First-principles data

Crystal  Space group  Case  Method  Remark  Result
W-Pt-Ni compound WPt₂Ni₂  C2/m, #12  -  MACE-MPA-0 (machine-learned potential)  -  lowest zone-centre optic mode frequency (negative when imaginary) 109.8 cm⁻¹
CaH₂S₂  P3̄m1, #164  -  r²SCAN+rVV10  -  average volume per atom 19.0 Å³/atom
Sr2MgI6  C2/m  -  DFT-LDA  -  harmonic average of the effective mass of holes over crystal directions 0.757 mₑ
barium magnesium copper arsenide (Ba₃Mg₂Cu₂As₄)  P3̄m1, #164  at the lattice parameters of Ba₃Mg₂Cu₂Sb₄  DFT-LDA  doubtful: the gap is so narrow that the bands may be crossed or inverted  calculated band gap E_g 0.09 eV
ordered Ga₀.₅Al₁.₅NP  P3m1, #156  -  GGA-PBEsol  -  enthalpy of formation -0.54 eV/atom
Fe6GaSi  P-6m2  -  N12  -  enthalpy of formation -0.28 eV/atom
Ag₃NO₃Se  R3c, #161  +1.5% strain applied along the [11̄00] axis  HSE  -  calculated band gap E_g 1.82 eV
copper thallium aluminum selenide (Cu₂TlAlSe₄)  Aem2, #39  -  TM  doubtful: it includes the strain energy of another functional's geometry  enthalpy of formation -0.30 eV/atom